First-principles data

formula, symmetry, system, functional, remark, VBM depth below vacuum [eV], measured
zinc-blende AlN (110) surface, -, 6.2-Å-thick slab, PBE+D3(BJ), -, 5.68, "AlN (P63mc): ionisation energy 9.5 eV (air-exposed epitaxial film, unchanged after sputter and anneal, synchrotron ARUPS)"
CdI2-type HfS2, -, "2D form, 3 layers thick", optB88-vdW, doubtful: the cell isn't fully relaxed, 6.73, -
Bi4PO4Cl (010) surface, "C2/m, No. 12", 7.7-Å-thick slab, vdW-DF-C09, -, 4.47, -
HfC, P63/mmc, "(0001) surface, 9.3 Å film", GGA-PBE, -, 3.95, -
rutile-type CaBr2 (001) surface, "P4_2/mnm, No. 136", 6.6-Å-thick slab, GGA-PBE, -, 6.24, -
c-BAs (110) surface, -, 11.9-Å-thick slab, GGA-PBE, -, 5.12, -
zinc-blende AlP (110) surface, "F-43m, No. 216", 9.7-Å-thick slab, r2SCAN meta-GGA, -, 6.00, -
BaSeS, Cc, "(010) surface, 7.4 Å film", GGA-PBE, -, 3.80, -
HfPtSe4, -, sheet, PW91, -, 5.33, -
MoSeTe, "Cm, No. 8", "2D form, layer count 1", HSE06 hybrid DFT, -, 5.35, -
CdGeI4, "Pm, No. 6", "2D form, 3 layers thick", LAK, -, 5.95, -
LiCl, -, "(110)-cut slab, ~7 Å thick", GGA-PBEsol, -, 6.78, -